DFT results

Task: estimate the harmonic transition-state theory on optB88-vdW//rev-vdW-DF2 result for the elementary step CF₂* + * → CF* + F* on Ru(0001) (remark: the same calculation in rev-vdW-DF2 missed its lab check on barriers).
Answer: 200 °C forward rate constant, log10(k/s⁻¹) 12.1, 300 °C forward rate constant, log10(k/s⁻¹) 12.2, 400 °C forward rate constant, log10(k/s⁻¹) 12.3 and log10 of the reverse rate coefficient in s⁻¹ per surface site at 300 °C, for unit coverages of the reacting species 0.5

Task: estimate the harmonic transition-state theory on RPBE//rev-vdW-DF2 result for the elementary step Mo(OH)Cl₄* + H* → MoCl₄* + H₂O* on Mo(110) (remark: only an estimate, as no saddle converged).
Answer: log10 of the site-normalized forward rate constant in s⁻¹ at unit coverages, 200 °C 5.8, log10 of the site-normalized forward rate constant in s⁻¹ at unit coverages, 300 °C 7.3, log10 of the site-normalized forward rate constant in s⁻¹ at unit coverages, 400 °C 8.4 and log10 of the reverse rate coefficient in s⁻¹ per surface site at 300 °C, for unit coverages of the reacting species 8.6